{"compound": "monolayer WSe2", "system": "one impact of a neutral 25 eV Ar atom, incident along the surface normal, impact point 0.1 Å from the centre of the widest gap among the topmost atoms, path 1.81 Å from one top Se and 1.94 Å from another top Se, substrate at 0 K", "method": "r²SCAN molecular dynamics", "remark": "one trajectory, not a mean", "final kinetic energy of the remaining atoms after 318 fs [eV]": 5.22, "ΔE_pot at end of run (318 fs) [eV]": 13.25, "cumulative energy removed by heat-bath damping at the end of the run (t = 318 fs) [eV]": 1.77}
{"compound": "clean (100) surface of MgO", "system": "one impact of a neutral 5 eV H atom, incident along the normal, on a line that passes 1.09 Å from O at the top and 1.11 Å from Mg at the top, slab at 0 K", "method": "r²SCAN molecular dynamics", "remark": "the total energy wasn't well conserved; one trajectory, not a mean", "final kinetic energy of the remaining atoms after 222 fs [eV]": 2.13, "ΔE_pot at end of run (222 fs) [eV]": 2.55, "cumulative energy removed by heat-bath damping at the end of the run (t = 222 fs) [eV]": 0.89}
{"compound": "bare W(110) slab", "system": "one impact of a neutral 50 eV Ar atom, incident angle 75° (0° = normal), undeflected path 1.79 Å from one W and 1.24 Å from a second, both in the topmost layer, sample at 0 K", "method": "r²SCAN molecular dynamics", "remark": "the error in the total energy is over a tenth of the energy lost; one trajectory, not a mean", "final kinetic energy of the remaining atoms after 225 fs [eV]": 0.27, "ΔE_pot at end of run (225 fs) [eV]": 0.18, "cumulative energy removed by heat-bath damping at the end of the run (t = 225 fs) [eV]": 0.10}
{"compound": "Si(100)-(2×1), with one OH and one H on each dimer, and every OH on the same side of the row, after 3.4 exchanges per nm² of OH for Cl", "system": "one impact of a neutral 25 eV Ar atom, normal incidence, b(Cl) = 1.39 Å and b(Si) = 1.74 Å, with Cl 1.9 Å above and Si 0.1 Å below the top, Ts = 0 K", "method": "r²SCAN molecular dynamics", "remark": "one trajectory, not a mean", "final kinetic energy of the remaining atoms after 533 fs [eV]": 5.83, "ΔE_pot at end of run (533 fs) [eV]": 7.01, "cumulative energy removed by heat-bath damping at the end of the run (t = 533 fs) [eV]": 10.42}
{"compound": "initially bare monoclinic HfO2(-111), after adding 10.7 HF per nm²", "system": "one impact of a neutral 50 eV Ar atom, incidence along the surface normal, lateral distance 1.26 Å to the H atom 0.3 Å below the top and 1.79 Å to the F atom 0.2 Å below the top, slab temperature 0 K", "method": "r²SCAN molecular dynamics", "remark": "the total energy wasn't well conserved; one trajectory, not a mean", "final kinetic energy of the remaining atoms after 294 fs [eV]": 11.89, "ΔE_pot at end of run (294 fs) [eV]": 16.58, "cumulative energy removed by heat-bath damping at the end of the run (t = 294 fs) [eV]": 9.74}
{"compound": "monolayer MoS2", "system": "one impact of a neutral 25 eV Cl atom, normal incidence, impact line 1.44 Å from one top S atom and 1.89 Å from another top S atom, slab at 0 K", "method": "r²SCAN molecular dynamics", "remark": "the total energy wasn't well conserved; one trajectory, not a mean", "final kinetic energy of the remaining atoms after 700 fs [eV]": 8.82, "ΔE_pot at end of run (700 fs) [eV]": 9.76, "cumulative energy removed by heat-bath damping at the end of the run (t = 700 fs) [eV]": 5.89}
{"compound": "amorphous SiO2 with 1.4 free OH per nm²", "system": "one impact of a neutral 5 eV F atom, incident along the normal, aimed at a point 0.1 Å from the highest Si atom, on a line that passes 1.28 Å from O at the top and 1.96 Å from H 0.1 Å above the top, slab at 0 K", "method": "r²SCAN molecular dynamics", "remark": "the total energy wasn't well conserved; one trajectory, not a mean; a learned potential made the glass", "final kinetic energy of the remaining atoms after 418 fs [eV]": 1.98, "ΔE_pot at end of run (418 fs) [eV]": 0.33, "cumulative energy removed by heat-bath damping at the end of the run (t = 418 fs) [eV]": 2.57}